We ran LDA on the (100) K<sub>3</sub>H<sub>2</sub>F surface (space group Immm) (7.7 Å slab) (remark: doubtful: it includes the strain energy of another functional's geometry) and found that its γ<sub>surf</sub> is 0.46 J/m2.

When the (11-20) surface of Ba2AuP (space group R3m) (11.4 Å film) is calculated with LDA, the calculated E<sub>g</sub> is 0.68 eV.

When Sc5SnTe5 (space group C2/m) is calculated with PBEsol, the mean density of states in a window of roughly ±0.4 eV centred on E<sub>F</sub> is 0.304 states/eV per atom.

We ran HSE06 on S replacing O (next to 2 Cu) in CuLuO<sub>3</sub> (space group Pnma) (sublattice concentration 1/24) and found that its calculated widest band gap in the vicinity of the Fermi level is 1.308 eV and its calculated occupied-unoccupied gap is 1.308 eV.